formula & system & method & summed IAO partial charge of the outer waters [e] \\
\hline
[Ti(C6H5O3)(OH)3(H2O)] (solvent: water) & octahedral, singlet, ligand bound by 1 carbonyl O and 1 phenolic O; ligand, in any protonation state: maltolate & ωB97M-V/SMD//B3LYP-D4 with 12 explicit outer waters & -0.04 \\
aqueous [MoO2(O2)2]²⁻ & roughly pentagonal pyramidal, singlet, ligand bound by 4 O; ligand, in any protonation state: peroxide & ωB97M-V/SMD//B3LYP-D4 with 12 explicit outer waters & -0.55 \\
[Si(C2H2O3)(OH)2(H2O)] (solvent: water) & trigonal bipyramidal, singlet, ligand bound by 1 alcohol O and 1 carboxyl O; ligand, in any protonation state: glycolate & ωB97M-V/SMD//B3LYP-D4 with 12 explicit outer waters & 0.15 \\
[MoO2(H2PO4)2(OH)(H2O)]− in water & octahedral, singlet, ligand bound by 2 phosphoryl O, protonated at phosphoryl O ×4; ligand, in any protonation state: phosphate & ωB97M-V/SMD//B3LYP-D4 with 12 explicit outer waters & 0.13 \\
[Cd(C2H7NO)(H2O)4]2+ (solvent: water) & octahedral, singlet, ligand bound by 1 alcohol OH and 1 amine N, protonated at coordinated alcohol O; ligand, in any protonation state: ethanolamine & ωB97M-V/SMD//B3LYP-D4 with 12 explicit outer waters & 0.38 \\
[Zn(C2H3N4)(H2O)5]⁺(aq) & octahedral, singlet, ligand bound by 1 ring N; ligand, in any protonation state: 3-amino-1,2,4-triazole & ωB97M-V/SMD//B3LYP-D4 with 12 explicit outer waters & 0.17 \\
[Ce(C4H4O6)(H2O)6]2+ (solvent: water) & square antiprismatic, singlet, ligand bound by 1 alcohol O and 1 carboxyl O, protonated at alcohol O and carboxyl O; ligand, in any protonation state: L-tartrate & ωB97M-V/SMD//B3LYP-D4 with 12 explicit outer waters & 0.61 \\
[WO2F2(OH)(H2O)]− in water & singlet octahedral complex & ωB97M-V/SMD//B3LYP-D4 with 12 explicit outer waters & -0.09 \\
GeF4²⁻ (aq) & seesaw-shaped, spin multiplicity 1 & ωB97M-V/SMD//B3LYP-D4 with 12 explicit outer waters & -0.50 \\
[Fe(C2H4NO2)(OH)(H2O)3]⁺(aq) & octahedral, sextet, ligand bound by 1 amine N and 1 carboxyl O; ligand, in any protonation state: glycinate & ωB97M-V/SMD//B3LYP-D4 with 12 explicit outer waters & 0.36 \\
MnF4(H2O)2²⁻ (aq) & oct., spin mult. 6 & ωB97M-V/SMD//B3LYP-D4 with 12 explicit outer waters & -0.51 \\
WO3(C2H4NO2)(OH)²⁻ (aq) & octahedral, singlet, ligand bound by 1 amine N and 1 carboxyl O; ligand, in any protonation state: glycinate & ωB97M-V/SMD//B3LYP-D4 with 12 explicit outer waters & -0.56 \\